DFT results

According to r²SCAN, a N-on-O substitution neighboring a Ti-on-Zr substitution in monoclinic zirconium oxide (charge +3, at a 3-fold site of O, C1 symmetry, atom: the defect's N, with 2 O, 1 Ti and 2 Zr as neighbours) has a largest principal self-force constant with all other atoms frozen of 29.3 eV/Å², a second-largest eigenvalue of the single-atom Hessian (all other atoms frozen) of 23.1 eV/Å² and an on-site IFC (softest axis, other atoms fixed) of 15.1 eV/Å².

According to r²SCAN, a N-on-O substitution neighboring a P-on-Ge substitution in alpha-quartz germanium oxide (charge 0, C1 symmetry, atom: the defect's N, with 1 P and 1 Ge as neighbours) has a largest principal self-force constant with all other atoms frozen of 66.1 eV/Å², a second-largest eigenvalue of the single-atom Hessian (all other atoms frozen) of 15.3 eV/Å² and an on-site IFC (softest axis, other atoms fixed) of 4.76 eV/Å².